DFT results

Crystal, Case, Functional, Remark, Result
clean TiN(100) surface, "Mo(CO)6 adsorbed on a full inhibitor layer of butanethiol (bound by BuSH → C4H9S* + ½ H2; 5.6 per nm²), 1.78 nm² surface unit cell", transition-state theory on optB88-vdW//r2SCAN+rVV10, not checked against measurements; its electronic state is in doubt; the reference layer relaxed to a lower form; with estimated vibrations, log10(k_des/s⁻¹) for molecular desorption at 150 °C 12.7
amorphous SiO2 with 4.1 OH/nm², "MoCl5 adsorbed on a full inhibitor layer of octylphosphonic acid (bound by OctPO3H2 + OH* → PC8H18O3* + H2O; 4.1 per nm²), 1.45 nm² surface unit cell", transition-state theory on r2SCAN+rVV10, not checked against measurements; one patch of a glass that a learned potential made; the slab has a lower form; with estimated vibrations, log10(k_des/s⁻¹) for molecular desorption at 250 °C 12.5